With r2SCAN+U, we obtain for the (110) zinc-blende CoO surface (F-43m, no. 216) a ΔE_ads(H2O) at a metal/metalloid cation site of -1.19 eV, a ΔE_ads(CO) at a metal/metalloid cation site of -0.97 eV and a cation-site adsorption energy of CO relative to that of H2O of 0.22 eV.
Calculations on the (100) Ag1 As1 Ca1 O4 surface (Pnma, no. 62) (on: cation) with r²SCAN yield a ΔE_ads(H2O) at a metal/metalloid cation site of -1.48 eV and a ΔE_ads(NH3) at a metal/metalloid cation site of -1.19 eV.
With r²SCAN, we obtain for the (001) Ba1 O12 Sr3 Ti4 surface (P4/mmm, no. 123) (remark: with the H2O split) a ΔE_ads(H2O) at a metal/metalloid cation site of -1.17 eV and a cation-site adsorption energy of CO relative to that of H2O of 0.69 eV.
With r2SCAN+U, we obtain for the (010) clinopyroxene SrCoGe2O6 surface a ΔE_ads(H2O) at a metal/metalloid cation site of -1.09 eV, a ΔE_ads(NH3) at a metal/metalloid cation site of -1.01 eV and a cation-site adsorption energy of H2O relative to that of NH3 of -0.08 eV.
Calculations on the (010) surface of BaGd2NiO5 (Immm) with r²SCAN (remark: with the H2O split) yield a ΔE_ads(H2O) at a metal/metalloid cation site of -1.63 eV and a cation-site adsorption energy of CO relative to that of H2O of 1.32 eV.
With r2SCAN+U with 3 eV on V, we obtain for the (10-12) Ca2 O3 V1 surface (P-3m1, no. 164) (on: cation, u: V 3) (remark: with the H2O split) a ΔE_ads(H2O) at a metal/metalloid cation site of -1.06 eV and a cation-site adsorption energy of CO relative to that of H2O of 0.29 eV.
Calculations on the (001) Cu5 O10 V2 surface (P21/c, no. 14) with r2SCAN+U yield a ΔE_ads(H2O) at a metal/metalloid cation site of -0.62 eV, a ΔE_ads(NH3) at a metal/metalloid cation site of -1.03 eV and a cation-site adsorption energy of H2O relative to that of NH3 of 0.42 eV.
Calculations on the (001) Gd2 O4 Sr1 surface (Pnma, no. 62) with r²SCAN (remark: with the H2O split) yield a ΔE_ads(H2O) at a metal/metalloid cation site of -1.62 eV and a cation-site adsorption energy of CO relative to that of H2O of 1.22 eV.
Calculations on the (211) Lu2 O7 Ru2 surface (Fd-3m, no. 227) (on: cation) with r²SCAN (remark: with the H2O split) yield a ΔE_ads(H2O) at a metal/metalloid cation site of -1.80 eV.
Calculations on the (101) surface of CsK2CrO4 (I-42m) with r2SCAN+U yield a ΔE_ads(H2O) at a metal/metalloid cation site of -0.85 eV, a ΔE_ads(NH3) at a metal/metalloid cation site of -0.51 eV and a cation-site adsorption energy of H2O relative to that of NH3 of -0.34 eV.
With r²SCAN, we obtain for the (11-1) Bi1 O4 Sc1 surface (P2/c, no. 13) (remark: with the H2O split) a ΔE_ads(H2O) at a metal/metalloid cation site of -1.61 eV.
Calculations on the (001) Ca2 Cr1 O6 Ta1 surface (P21/c, no. 14) with r2SCAN+U (remark: with the H2O split) yield a ΔE_ads(H2O) at a metal/metalloid cation site of -1.73 eV and a cation-site adsorption energy of CO relative to that of H2O of 1.01 eV.
Calculations on the (001) surface of Cu2ZnO4 (I41/amd) with r²SCAN yield a ΔE_ads(H2O) at a metal/metalloid cation site of -0.40 eV, a ΔE_ads(NH3) at a metal/metalloid cation site of -0.59 eV and a cation-site adsorption energy of H2O relative to that of NH3 of 0.19 eV.
With r²SCAN, we obtain for a (210) slab of hashemite (BaCrO4) a ΔE_ads(H2O) at a metal/metalloid cation site of -0.67 eV, a ΔE_ads(NH3) at a metal/metalloid cation site of -0.67 eV and a cation-site adsorption energy of H2O relative to that of NH3 of 0.01 eV.
Calculations on the (10-1) surface of NiTeO4 (P21/c) with r²SCAN yield a ΔE_ads(H2O) at a metal/metalloid cation site of -1.33 eV, a ΔE_ads(CO) at a metal/metalloid cation site of -0.66 eV and a cation-site adsorption energy of CO relative to that of H2O of 0.67 eV.
With r2SCAN+U, we obtain for the (110) Ca1 Fe3 O12 Ti4 surface (Im-3, no. 204) (remark: with the H2O split) a ΔE_ads(H2O) at a metal/metalloid cation site of -1.44 eV and a cation-site adsorption energy of H2O relative to that of NH3 of -0.38 eV.
Calculations on the (001) surface of Sr2FeTaO6 (P21/c) with r²SCAN (remark: with the H2O split) yield a ΔE_ads(H2O) at a metal/metalloid cation site of -1.62 eV and a cation-site adsorption energy of H2O relative to that of NH3 of -0.33 eV.
With r2SCAN+U, we obtain for the (01-1) Lu2 O7 V2 surface (P-1, no. 2) (on: cation) (remark: with the H2O split) a ΔE_ads(H2O) at a metal/metalloid cation site of -1.43 eV and a cation-site adsorption energy of CO relative to that of H2O of 0.26 eV.
Calculations on the (011) surface of Li2Fe(SO4)2 (P21/c) with r2SCAN+U yield a ΔE_ads(H2O) at a metal/metalloid cation site of -1.00 eV, a ΔE_ads(CO) at a metal/metalloid cation site of -0.49 eV and a cation-site adsorption energy of CO relative to that of H2O of 0.52 eV.
Calculations on the (011) surface of Gd2Mo4O15 (P21/c) (on: cation) with r2SCAN+U yield a ΔE_ads(H2O) at a metal/metalloid cation site of -1.28 eV, a ΔE_ads(NH3) at a metal/metalloid cation site of -1.30 eV and a cation-site adsorption energy of H2O relative to that of NH3 of 0.02 eV.
Calculations on the (001) In3 O5 Rb1 surface (Pnma, no. 62) with r²SCAN yield a ΔE_ads(H2O) at a metal/metalloid cation site of -0.91 eV.
Calculations on the (010) surface of brownmillerite Sr2In2O5 (Ima2) with r²SCAN (remark: with the H2O split) yield a ΔE_ads(H2O) at a metal/metalloid cation site of -2.44 eV and a cation-site adsorption energy of CO relative to that of H2O of 2.09 eV.
Calculations on the (110) Al1 In1 O4 Zn1 surface (Imma, no. 74) with r²SCAN (remark: with the H2O split) yield a ΔE_ads(H2O) at a metal/metalloid cation site of -1.11 eV and a cation-site adsorption energy of H2O relative to that of NH3 of 0.02 eV.
With r2SCAN+U, we obtain for the (010) surface of wolframite-type NiMoO4 (P2/c) (on: cation) a ΔE_ads(H2O) at a metal/metalloid cation site of -0.97 eV, a ΔE_ads(NH3) at a metal/metalloid cation site of -1.21 eV and a cation-site adsorption energy of H2O relative to that of NH3 of 0.24 eV.